With r2SCAN+rVV10, we obtain for FeCo(110) (Pm-3m)/Mg(10-11) (P6<sub>3</sub>/mmc), fit 3 a separation work of 2.54 J m-2, a closest atomic contact across the interface of 2.47 Å and a ΔΦ (FeCo relative to Mg) of 1.12 eV.